{"formula": "an adatom of Ga on free-standing monolayer 2H-WS2", "xc": "rev-vdW-DF2", "remark": "depends on the cell's size; not checked against measurements", "binding energy of the free neutral atom to the sheet (positive if bound) [eV]": 1.08}